Simulation summary

Compound & System & Functional & Remark & Result \\
\hline
amorphous In-Ga-Zn oxide (In:Ga:Zn = 5:1:3) & In atom (bonded to 5 O; 3.50 Å from the defect) at an O vacancy (charge +2; the missing O was bonded to 2 In and 1 Zn; nearest metals Zn at 2.0 Å, In at 2.4 Å, In at 2.5 Å, In at 3.4 Å and In at 3.5 Å) & LAK on r²SCAN geometries & such values missed their lab check, which had only other elements; a learned potential made the glass & quadrupole coupling C_Q of ¹¹⁵In -297 MHz \\
amorphous In-Ga-Zn oxide (In:Ga:Zn = 4:1:1) & In atom (bonded to 4 O; to 5 O without the defect; 2.27 Å from the defect) at an O vacancy holding one H (charge -1; as H on metal; the missing O was bonded to 1 In and 2 Ga; nearest metals Zn at 1.7 Å, In at 1.8 Å, In at 2.3 Å, In at 2.4 Å and Ga at 3.5 Å) & HSE06 on r²SCAN geometries & such values missed their lab check, which had only other elements; a learned potential made the glass; metals trap two of the electrons, and in HSE06 such forms are almost never as stable as charge +1 & quadrupole coupling C_Q of ¹¹⁵In 289 MHz \\
amorphous In-Ga-Zn oxide (In:Ga:Zn = 3:1:1) & In atom (bonded to 5 O; 3.60 Å from the defect) at interstitial H (charge -1; as H on metal; nearest metals Zn at 1.6 Å, Zn at 1.7 Å, In at 2.6 Å, In at 2.7 Å and In at 3.5 Å) & LAK on r²SCAN geometries & such values missed their lab check, which had only other elements; a learned potential made the glass; usually not the lowest form at this charge; includes a lasting rearrangement of the glass & quadrupole coupling C_Q of ¹¹⁵In -272 MHz \\
amorphous InGaZnO4 & In atom (bonded to 6 O at 2.15 to 2.28 Å), defect-free, quenched sample 1 & HSE06 on r²SCAN geometries & such values missed their lab check, which had only other elements; a learned potential made the glass & quadrupole coupling C_Q of ¹¹⁵In -143 MHz \\
amorphous In-Zn oxide (In:Zn = 5:1) & In atom (bonded to 6 O; 3.88 Å from the defect) at an O vacancy (charge 0; the missing O was bonded to 4 In; nearest metals In at 2.1 Å, In at 2.2 Å, In at 2.6 Å, In at 2.7 Å and Zn at 3.3 Å) & LAK on r²SCAN geometries & such values missed their lab check, which had only other elements; a learned potential made the glass; the structure isn't a minimum in HSE06 & quadrupole coupling C_Q of ¹¹⁵In 152 MHz \\
a-In-Zn-O (cation ratio In:Zn = 1:2) & In atom (bonded to 5 O; to 4 O without the defect; 3.32 Å from the defect) at interstitial H (charge +1; as a hydroxyl; nearest metals Zn at 2.5 Å, Zn at 2.5 Å, In at 2.7 Å, In at 2.9 Å and Zn at 3.1 Å) & LAK on r²SCAN geometries & such values missed their lab check, which had only other elements; a learned potential made the glass; includes a lasting rearrangement of the glass & quadrupole coupling C_Q of ¹¹⁵In -159 MHz \\
amorphous In-Ga-Zn oxide (In:Ga:Zn = 4:2:3) & In atom (bonded to 5 O; to 6 O without the defect; 2.20 Å from the defect) at an O vacancy (charge +2; the missing O was bonded to 1 In, 2 Ga and 1 Zn; nearest metals In at 2.2 Å, Ga at 2.2 Å, Ga at 2.4 Å, Zn at 3.1 Å and Ga at 3.2 Å) & LAK on r²SCAN geometries & such values missed their lab check, which had only other elements; a learned potential made the glass; the structure isn't a minimum in HSE06 & quadrupole coupling C_Q of ¹¹⁵In 232 MHz \\
amorphous indium gallium zinc oxide with an atomic ratio of In:Ga:Zn = 1:1:4 & In atom (bonded to 4 O; to 5 O without the defect; 2.17 Å from the defect) at an O vacancy (charge +2; the missing O was bonded to 1 In and 3 Zn; nearest metals Zn at 1.9 Å, Zn at 2.1 Å, In at 2.2 Å, Zn at 2.5 Å and Zn at 3.6 Å) & LAK on r²SCAN geometries & such values missed their lab check, which had only other elements; a learned potential made the glass & quadrupole coupling C_Q of ¹¹⁵In -146 MHz \\
amorphous In-Ga-Zn oxide (In:Ga:Zn = 2:1:1) & In atom (with a share of the trapped electrons; neighbours O at 2.23, 2.23, 2.23 and 2.25 Å; nearest metal Zn at 2.68 Å; 2.15 Å from the defect) at an O vacancy holding one H (charge -1; as H on metal; the missing O was bonded to 2 In and 2 Zn; nearest metals Zn at 1.5 Å, In at 2.1 Å, In at 2.2 Å, Zn at 2.4 Å and In at 3.4 Å) & r2SCAN & such values missed their lab check, which had only other elements; a learned potential made the glass; it may ionize in a larger cell; metals trap two of the electrons, and in HSE06 such forms are almost never as stable as charge +1 & quadrupole coupling C_Q of ¹¹⁵In 323 MHz; field-gradient asymmetry η 0.70 \\
a-In-Zn-O (cation ratio In:Zn = 1:3) & In atom (bonded to 5 O; 3.95 Å from the defect) at interstitial H (charge -1; as H on metal; nearest metals Zn at 1.7 Å, Zn at 1.8 Å, In at 2.7 Å, Zn at 2.7 Å and Zn at 2.9 Å) & r2SCAN & such values missed their lab check, which had only other elements; a learned potential made the glass; usually not the lowest form at this charge & quadrupole coupling C_Q of ¹¹⁵In -176 MHz; field-gradient asymmetry η 0.44 \\
a-In-Zn-O (cation ratio In:Zn = 1:1) & In atom (bonded to 5 O; to 6 O without the defect; 2.56 Å from the defect) at an O vacancy holding one H (charge +1; as H on metal; the missing O was bonded to 3 In and 1 Zn; nearest metals Zn at 1.9 Å, In at 2.2 Å, In at 2.6 Å, In at 2.7 Å and Zn at 2.7 Å) & HSE06 on r²SCAN geometries & such values missed their lab check, which had only other elements; a learned potential made the glass; the sign means little, as η is near 1 & quadrupole coupling C_Q of ¹¹⁵In -168 MHz \\
a-In-Ga-O (cation ratio In:Ga = 2:1) & In atom (bonded to 5 O; to 6 O without the defect; 3.40 Å from the defect) at an O vacancy holding one H (charge -1; as H on metal; the missing O was bonded to 2 In and 1 Ga; nearest metals In at 1.4 Å, In at 1.9 Å, Ga at 2.2 Å, In at 3.4 Å and In at 3.4 Å) & r2SCAN & such values missed their lab check, which had only other elements; a learned potential made the glass; metals trap two of the electrons, and in HSE06 such forms are almost never as stable as charge +1 & quadrupole coupling C_Q of ¹¹⁵In -262 MHz; field-gradient asymmetry η 0.53 \\